Simulation summary

Within r²SCAN, Eu3Pb intermetallic [#221] is found to have an enthalpy of formation of -0.48 eV per atom.
thallium copper vanadium sulfide (TlCu2VS4) [#3] was studied in r²SCAN, where its magnetic moment equals 0.00 μB/atom.
Within r2SCAN+rVV10, Tl2MgC2O6 [#148] is found to have a ρ_calc of 5.85 g cm⁻³, an energy relative to competing phases of 4 meV per atom and an E_coh of 5.25 eV per atom.
Within r²SCAN, thallium strontium gadolinium telluride (TlSr2GdTe4) [#139] is found to have a magnetic moment of 0.00 μB/atom.
Within r²SCAN, niobium antimonide (NbSb) [#194] is found to have a volume per atom of 21.2 Å³ per atom.
tantalum vanadium nitride (TaVN2) [#194] was studied in r²SCAN, where its largest site-resolved magnetic moment equals 1.48 Bohr magnetons, its magnetization equals 0.00 T, its magnitude of the spin polarization at the Fermi level equals 0.0 % and its ferromagnetic stabilization energy relative to the lowest competing magnetic order equals -142 meV per magnetic atom.
Ho3Mg3CuGa2 [P-62m] was studied in r²SCAN, where its enthalpy of formation equals -0.48 eV per atom.
GaAsTe [#26] was studied in rev-vdW-DF2, where its calculated monolayer E_g,dir − E_g equals 0.03 eV, its IP of the freestanding monolayer equals 5.28 eV, its vacuum level difference across the freestanding monolayer equals 0.00 eV, its calculated band gap increase from bulk to freestanding monolayer equals 0.28 eV and its total magnetic moment per area of an isolated single layer equals 0 μB per nm².
lithium cobalt hydride (Li4Co3H12) [#229] was studied in r²SCAN, where its enthalpy of formation equals -0.20 eV per atom.
AlPO4·H2O [#1] was studied in r²SCAN, where its volume per atom equals 10.9 Å³ per atom.
Within r2SCAN+rVV10, Hg3ReO6 [P-1] is found to have a compression modulus of 25 GPa.
lithium nickel platinum germanide (LiNiPtGe) [#47] was studied in r²SCAN, where its compression modulus equals 154 GPa.
As measured, Ca2Fe2O5 (Pnma) has a formation enthalpy of -511.3 kcal/mol (298 K). Within PBEsol, Ca2Fe2O5 (dicalcium ferrite) [#46] is found to have an enthalpy of formation of -2.12 eV per atom.
CaSi5P5F2 [P-3m1] was studied in r2SCAN+rVV10, where its volume per atom equals 18.9 Å³ per atom.
Within r2SCAN+rVV10, PaBiSb [P4/nmm] is found to have a shear elastic modulus of 43 GPa and a Young modulus of 109 GPa.
Within r²SCAN, CsLi2Mg2Sn2 intermetallic [#166] is found to have a volume per atom of 30.2 Å³ per atom.
Li2MnN2 [Ibam] was studied in r²SCAN, where its largest site-resolved magnetic moment equals 1.55 Bohr magnetons and its magnetization equals 0.00 T.
Within HSE06, TlScF4 [I4/mcm] is found to have a calculated direct band gap of 5.64 eV.
When Na3VO4 (cubic) is measured, the density is 2.722 g/cm³. Na3VO4 (trisodium orthovanadate) [#217] was studied in r²SCAN, where its ρ_calc equals 3.05 g cm⁻³, its energy relative to competing phases equals 86 meV per atom and its E_coh equals 4.67 eV per atom.
Within r²SCAN, scandium iron telluride (Sc6FeTe2) [#189] is found to have a magnetic moment of 0.24 μB/atom.
Within AFQMC on cohesion (against r2SCAN), SiPN3 [P21] is found to have an auxiliary-field quantum Monte Carlo correction to the cohesive energy of 0.05 eV per atom.
Within r2SCAN+U, Mn2Sb2O7 [Fd-3m] is found to have a magnetic moment of 0.00 μB/atom.
Ta4EuC4N [#160] was studied in r²SCAN, where its shear elastic modulus equals 184 GPa and its Young modulus equals 449 GPa.
Within HSEsol, SbI3Cl6 [#59] is found to have a calculated direct band gap of 2.22 eV, a bandgap calculated with spin–orbit coupling (SOC) of 2.10 eV, a ρ_calc of 2.42 g cm⁻³ and an energy relative to competing phases of 28 meV per atom.